Simulation summary

Y2Pt6Si (C2/m), (110) surface, 9.5 Å film
functional: PBEsol
density of electronic states g(E) within roughly 0.2 eV on either side of the Fermi level: 0.494 states/eV per atom

Ti3Fe2Ga (P4/mmm), (110) surface, 8.2 Å film
functional: optB88-vdW
density of electronic states g(E) within roughly 0.2 eV on either side of the Fermi level: 0.646 states/eV per atom

Mg3ZrPt2 (Pmc21), (110) surface, 11.2 Å film
functional: PBEsol
density of electronic states g(E) within roughly 0.2 eV on either side of the Fermi level: 0.600 states/eV per atom

Fr3Bi, (110)-oriented film, about 10 Å thick, with Na for the outermost Fr
functional: HSE06
remark: doubtful
density of electronic states g(E) within roughly 0.2 eV on either side of the Fermi level: 0.483 states/eV per atom

HfV2Ga4 (I4/mmm)
functional: r2SCAN+D3(BJ)-ATM+SOC
density of electronic states g(E) within roughly 0.2 eV on either side of the Fermi level: 0.331 states/eV per atom

Hf4C2SbAs(11-20) slab (P-6m2), 5.1 Å film
functional: PBEsol
density of electronic states g(E) within roughly 0.2 eV on either side of the Fermi level: 0.444 states/eV per atom

CaNi2In2 (C2/m), (010) surface, 8.0 Å film
functional: r2SCAN+rVV10
density of electronic states g(E) within roughly 0.2 eV on either side of the Fermi level: 0.655 states/eV per atom

HfZrSeTe3 (Cm), isolated sheet, 2 layers
functional: vdW-DF-C09
density of electronic states g(E) within roughly 0.2 eV on either side of the Fermi level: 0.184 states/eV per atom

HfTaVC2(11-20) slab (R3m), 7.8 Å film
functional: PBEsol
density of electronic states g(E) within roughly 0.2 eV on either side of the Fermi level: 0.585 states/eV per atom

U2Ir2Sn (P4/mbm)
functional: BEEF-vdW
density of electronic states g(E) within roughly 0.2 eV on either side of the Fermi level: 2.013 states/eV per atom
spin polarisation near the Fermi level: 57.19 %
maximum local spin moment: 1.457 Bohr magnetons

La6In2Sb, (10-10)-oriented film, about 8 Å thick (on the ordered crystal's own axes)
functional: PBEsol
density of electronic states g(E) within roughly 0.2 eV on either side of the Fermi level: 1.728 states/eV per atom

ordered Hf0.4Zr0.6C(100) slab (C2/m), 4.7 Å film
functional: HISS
density of electronic states g(E) within roughly 0.2 eV on either side of the Fermi level: 0.715 states/eV per atom

TiBi2(010) slab (Fddd), 7.6 Å film
functional: r2SCAN
density of electronic states g(E) within roughly 0.2 eV on either side of the Fermi level: 0.691 states/eV per atom

TaMo8 (I4/mmm)
functional: HSE06
density of electronic states g(E) within roughly 0.2 eV on either side of the Fermi level: 0.405 states/eV per atom

BaAu2SnSb(100) slab (I-4m2), 4.7 Å film
functional: HSE06
density of electronic states g(E) within roughly 0.2 eV on either side of the Fermi level: 0.347 states/eV per atom

Sr2Ir2CuSi3 (Amm2), (010) surface, 8.4 Å film
functional: LDA
density of electronic states g(E) within roughly 0.2 eV on either side of the Fermi level: 0.625 states/eV per atom

AgInSe2 (silver indium selenide) (R-3m), (11-20) facet, 9.9 Å film
functional: r2SCAN
density of electronic states g(E) within roughly 0.2 eV on either side of the Fermi level: 0.136 states/eV per atom

Mg2NiGa3, (010)-oriented film, about 8 Å thick (on the ordered crystal's own axes), with Li for the outermost Mg
functional: vdW-DF2
remark: doubtful
density of electronic states g(E) within roughly 0.2 eV on either side of the Fermi level: 0.415 states/eV per atom

CaMnRuSi2(100) slab (I-4m2), 6.0 Å film
functional: r2SCAN
density of electronic states g(E) within roughly 0.2 eV on either side of the Fermi level: 0.530 states/eV per atom
maximum local spin moment: 3.724 Bohr magnetons

Nb5S2(110) slab (I4/mmm), 9.5 Å film
functional: PBEsol
density of electronic states g(E) within roughly 0.2 eV on either side of the Fermi level: 0.747 states/eV per atom

Sc5CoAg4(110) slab (P4/mmm), 9.2 Å film
functional: HSE06
density of electronic states g(E) within roughly 0.2 eV on either side of the Fermi level: 0.627 states/eV per atom
spin polarisation near the Fermi level: -1.79 %
maximum local spin moment: 1.782 Bohr magnetons

NbWMo(110) slab (I4mm), 11.2 Å film
functional: r2SCAN+SOC
remark: doubtful
density of electronic states g(E) within roughly 0.2 eV on either side of the Fermi level: 0.635 states/eV per atom

Pt6NiZn2(010) slab (Fmmm), 11.2 Å film
functional: HSE06
density of electronic states g(E) within roughly 0.2 eV on either side of the Fermi level: 0.357 states/eV per atom
spin polarisation near the Fermi level: 2.93 %
maximum local spin moment: 1.452 Bohr magnetons

Rb4NiO4 (C2/m), (010) surface, 12.7 Å film
functional: PBEsol
density of electronic states g(E) within roughly 0.2 eV on either side of the Fermi level: 0.934 states/eV per atom
spin polarisation near the Fermi level: -99.84 %
maximum local spin moment: 0.813 Bohr magnetons

Au6In2Sn (C2/m)
functional: r2SCAN
density of electronic states g(E) within roughly 0.2 eV on either side of the Fermi level: 0.291 states/eV per atom

LaIn3Bi2(001) slab (C2/c), 18.4 Å film
functional: HSE06
density of electronic states g(E) within roughly 0.2 eV on either side of the Fermi level: 0.340 states/eV per atom

Zr4NS, (110)-oriented film, about 8 Å thick ({100} on the underlying tetragonal axes), with O for the outermost S
functional: HISS+SOC
density of electronic states g(E) within roughly 0.2 eV on either side of the Fermi level: 0.566 states/eV per atom

TiVMoCo(110) slab (P4mm), 4.3 Å film
functional: LDA
density of electronic states g(E) within roughly 0.2 eV on either side of the Fermi level: 1.218 states/eV per atom

rhombohedral trinickel diselenide(10-10) slab (R32), 10.3 Å film
functional: PBEsol
density of electronic states g(E) within roughly 0.2 eV on either side of the Fermi level: 0.643 states/eV per atom

Rh2In3, (0001)-oriented film, about 11 Å thick
functional: SCAN+rVV10
density of electronic states g(E) within roughly 0.2 eV on either side of the Fermi level: 0.516 states/eV per atom

Sc2Cu2Zn3 (C2/m)
functional: HSE06
density of electronic states g(E) within roughly 0.2 eV on either side of the Fermi level: 0.425 states/eV per atom

Rb2TiF5(010) slab (Immm), 9.5 Å film
functional: PBEsol
density of electronic states g(E) within roughly 0.2 eV on either side of the Fermi level: 0.444 states/eV per atom
spin polarisation near the Fermi level: 90.81 %
maximum local spin moment: 0.822 Bohr magnetons